DFT results

- single Al adatom at a close-packed step on vicinal Au(100): transition-state theory on RPBE with r2SCAN+rVV10's prefactor (remark: the same calculation in r2SCAN+rVV10 missed its lab check on barriers; a lower route may have been missed; a lower site may have been missed) rate per path of hopping along the step's foot (25 °C) 520 s⁻¹, rate per path of hopping along the step's foot (100 °C) 56000 s⁻¹, rate per path of hopping along the step's foot (250 °C) 1.2e+07 s⁻¹, rate per path of hopping along the step's foot (400 °C) 2.3e+08 s⁻¹
- HI adsorbed on the (111) surface of Rh precovered with 2.5 Me-amd per nm², 1.57 nm² cell, Me-amd: N,N'-dimethylacetamidinate: rev-vdW-DF2 shortest bond from adsorbate I to surface Rh 2.69 Å, I-H bond length within the adsorbate 1.75 Å
- amorphous phase of In-Ga-Zn-O with 3:1:2 cation stoichiometry, O atom (neighbours Zn at 1.93 Å (which has 4 O), Zn at 2.11 Å (4 O), In at 2.18 Å (5 O), In at 2.33 Å (5 O); 2.49 Å from the defect) at an O vacancy (charge +2; the missing O was bonded to 1 In and 3 Zn; nearest metals Zn at 2.2 Å, In at 2.3 Å, Zn at 2.5 Å, Zn at 2.5 Å and Zn at 3.4 Å), convolved with a 1 eV broadening function, energies calibrated on the observed peak of ZnO: LAK with a full core hole on r2SCAN geometries (remark: such values missed their lab check; a learned potential made the glass) peak energy of the O K-edge absorption (5th of 5 peaks) 545.5 eV
- bare MgO(100), band of the antisymmetric deformation of CH3 bonded to Mg and Si (mixed with the antisymmetric deformation of CH3 bonded to N; antisymmetric deformation of CH3 bonded to Si; 3 modes per cell) at the reacting site after the step SiMe3(NMe2) → SiMe3* + NMe2*, 1.4 nm² cell: r2SCAN+rVV10 (remark: such values missed their lab check in r2SCAN+rVV10; the product may have lower forms) harmonic wavenumber (intensity-weighted mean) 1449 cm-1, harmonic wavenumber with D in place of H 1046 cm-1